Calculated properties

According to r2SCAN on HSE06 geometries, B at the Si position in low quartz (SiO2) (charge 0, spin 1/2, about C1 symmetry, nucleus: Si with 4 O at 1.61 to 1.62 Å, 4.18 Å from the atom with the most spin) has a spin density integrated over the atom's Voronoi cell of 0.000 electrons.

At the harmonic transition-state theory on r2SCAN+rVV10//rev-vdW-DF2 level, the dissociation of CCHCHCC* into CHCHCC* and C* on Mo/N-terminated β-Mo2N(001) (remark: the same calculation in rev-vdW-DF2 missed its lab check on barriers) shows a log10 of the rate constant of the forward reaction in s⁻¹ at 200 °C of 4.5, a log10 of the rate constant of the forward reaction in s⁻¹ at 300 °C of 5.9, a log10 of the rate constant of the forward reaction in s⁻¹ at 400 °C of 6.8 and a log10 of the reverse rate coefficient in s⁻¹ per surface site at 300 °C, for unit coverages of the reacting species of 0.8.

According to ωB97X-D3(BJ), gaseous MoCpMe(CO)⁺ (doublet, cation of: carbonyl(cyclopentadienyl)(methyl)molybdenum) has a Hirshfeld atomic charge of Mo of 0.59 e, a total Hirshfeld charge of the cyclopentadienyl group of 0.27 e, a methyl ligand charge (Hirshfeld) of 0.07 e, a Hirshfeld (stockholder) charge of bound CO of 0.06 e, a Hirshfeld spin density on Mo of 0.88 and a Cp spin population (Hirshfeld) of 0.09.

At the scalar-relativistic MP2 level, a single gas-phase pair of neutral N and Mn atoms (collision: head-on, energy: CM frame, electronic state: lowest found) (remark: not checked against measurements) shows a distance of closest approach at 30 eV of 0.898 Å, a distance of closest approach at 100 eV of 0.706 Å, a distance of closest approach at 300 eV of 0.538 Å, a distance of closest approach at 1000 eV of 0.3529 Å and a distance of closest approach at 3000 eV of 0.2189 Å.

At the rev-vdW-DF2//r2SCAN+rVV10 level, the reaction N-H* + Ge2H6 → N-GeH3* + GeH4 on amorphous Si3N4 with 4.3×10¹⁴ cm⁻² NH2 and 4.3×10¹⁴ cm⁻² NH (lateral cell area: 1.16 nm²) (remark: not checked against measurements; its edge-sharing tetrahedra may be unusually reactive; one patch of a glass that a learned potential made; the slab has a lower form) shows a reaction energy with the products still adsorbed, referenced to the separated reactants of -0.15 eV, a reaction energy from the separated reactants to the separated products of 0.11 eV and a product desorption energy of 0.26 eV.

At the r2SCAN level, a missing Zr atom in ordered Hf0.5Zr0.5O2 (Pc) (total magnetic moment 0 μB for q = -2 and 1 μB for q = -3, metastable configuration at q = -3) (remark: one charge is never the lowest (negative U); from an extrapolated curve; such values missed their lab check) shows a relaxation energy in charge state -2, from the equilibrium geometry of charge state -3 of 1.72 eV and a relaxation energy in charge state -3, from the equilibrium geometry of charge state -2 of 4.05 eV.

At the r2SCAN+rVV10 on r2SCAN geometries level, amorphous SiO2 with one added Mn atom (mean over the most stable site of each cell) (remark: not checked against measurements; a learned potential made the glass) shows a (2+/+) level relative to the valence band maximum of 3.05 eV and a (+/0) level relative to the valence band maximum of 3.58 eV.

According to rev-vdW-DF2//r2SCAN+rVV10, the reaction O-H* + Hf(NMe2)4 → O-Hf(NMe2)3* + HNMe2 (Hf(NMe2)4 = tetrakis(dimethylamido)hafnium) at a full inhibitor layer of aniline (bound by aniline + OH* → C6H6N* + H2O; 2.7 per nm²) on amorphous MoO3 slab with a surface OH density of 4.1 per nm², modeling the native oxide on molybdenum (lateral cell area: 1.46 nm²) (remark: not checked against measurements; a structure isn't fully relaxed; from a constrained structure, not a true saddle; its electronic state is in doubt; one patch of a glass that a learned potential made) has a transition-state level, with the zero of energy at the separated reactants of -0.31 eV and an activation barrier relative to the adsorbed state of 1.19 eV.

At the rev-vdW-DF2//r2SCAN+rVV10 level, the reaction SiMe3(NMe2) → SiMe3* + NMe2* (dissociative adsorption) on adsorbate-free TiN(100) (1.16 nm² slab cell) (remark: r2SCAN+rVV10 missed its lab check on barriers; a lower path may exist) shows a ΔE‡ measured from the infinitely separated reactants of 0.26 eV and a ΔE‡_rev of 0.51 eV.

According to PBEsol + dilute-defect thermodynamics with r2SCAN vibrations, interstitial Si in NiSi2 (Fm-3m) (in an open site, not as a dumbbell, lowest such form found) (remark: not checked against measurements; which defect holds an off-stoichiometry is unsure) has a log10 c_eq (per lattice site) at 400 °C, stoichiometric composition of -21.4, a log10 of the equilibrium defect concentration per lattice site at 400 °C with 0.2 at.% excess Ni of -22.5 and a log10 of the equilibrium defect concentration per lattice site at 400 °C with 0.2 at.% excess Si of -19.9.

At the rev-vdW-DF2//r2SCAN+rVV10 level, CH4 precursor or reactant on an unpassivated β-Ga2O3(010) surface (not dissociated, surface concentration 0.73E14 cm-2) (remark: the surface is metastable, as it has a lower form) shows an E_ads (negative for stable adsorption) of -0.25 eV.

At the transition-state theory with Eckart tunneling on CCSD(T)//ωB97X-D3(BJ) level, the gas-phase abstraction GaF3 + CH3 → GaF2 + CH3F (remark: this method's rates of abstraction were about tenfold off measurements; a large T1 diagnostic; its basis overbinds saddles with such heavy atoms, so the barrier is probably too low) shows a log10(k_∞/cm³ molecule⁻¹ s⁻¹) at 100 °C of -30.4, a log10(k_∞/cm³ molecule⁻¹ s⁻¹) at 200 °C of -26.6, a log10(k_∞/cm³ molecule⁻¹ s⁻¹) at 300 °C of -24.0 and a log10(k_∞/cm³ molecule⁻¹ s⁻¹) at 400 °C of -22.2.

At the rev-vdW-DF2//r2SCAN+rVV10 level, the reaction O-H* + HfCp2Me2 → O-Hf(C5H5)Me2* + CpH (HfCp2Me2 = bis(cyclopentadienyl)dimethylhafnium) at a full inhibitor layer of bis(dimethylamino)dimethylsilane (bound by SiMe2(NMe2)2 + H* → SiC4H12N* + C2H7N; 1.7 per nm²), less one molecule per cell, on amorphous HfO2 with 6.7 OH per 100 Å² of surface (lateral cell area: 1.19 nm²) (remark: not checked against measurements; from a constrained structure, not a true saddle; one patch of a glass that a learned potential made) shows a transition-state level, with the zero of energy at the separated reactants of 0.87 eV, an activation barrier relative to the adsorbed state of 1.87 eV and a ΔE‡ shift of the TS level by the inhibitor (inhibited − uninhibited, best site on each) of 0.64 eV.

According to r2SCAN, Au at the coincidence interface of Cu(111) with β-Si3N4(0001) (substituting on the most compressed Cu site, one solute atom per 0.50 nm², matched at 9:1 surface cells, rotated by 0°, Si3N4 strained by -0.3% and -0.3%) (remark: not checked against measurements; an idealized interface, with no sites tried inside the Si3N4) has an energy change on moving the solute from a substitutional site in bulk Cu to the segregation site of -0.05 eV.

At the optB88-vdW//rev-vdW-DF2 level, the reaction CFO* → CF* + O* on Cu(111) (remark: the same calculation in rev-vdW-DF2 missed its lab check) shows an intrinsic activation energy of the surface step, from the adsorbed reactant of 2.18 eV.

At the scalar-relativistic LDA level, a single gas-phase pair of neutral Ar and Tc atoms (lowest state found, referenced to the free atoms) (remark: not checked against measurements) shows an E_int at R = 0.25 Å of 8280.4 eV, an E_int at R = 0.3 Å of 5474.6 eV, an E_int at R = 0.35 Å of 3808.3 eV, an E_int at R = 0.4 Å of 2647.7 eV, an E_int at R = 0.45 Å of 1891.0 eV and an E_int at R = 0.5 Å of 1392.4 eV.